Computed values

At the DFT-r2SCAN level, inverse Heusler CoFe<sub>2</sub>Ti shows a plasma energy ħω_p of 4.16 eV, an RMS Fermi velocity of 4.36 ×10⁵ m/s, a resistivity–mean free path product (ρλ) of 14.1 ×10⁻¹⁶ Ω m² and a charge-current spin polarization P<sub>j</sub> of 89 %.

According to DFT-r2SCAN, Pd<sub>6</sub>Mn<sub>2</sub>B (space group P4/mmm, tetragonal) has a plasma energy ħω_p of 3.94 eV, an RMS Fermi velocity of 6.51 ×10⁵ m/s, a resistivity–mean free path product (ρλ) of 22.4 ×10⁻¹⁶ Ω m², a lowest free-carrier plasma energy of 3.65 eV, a ħω_p (max) of 4.45 eV and a ρ<sub>0λ</sub> along the best axis of 17.7 ×10⁻¹⁶ Ω m².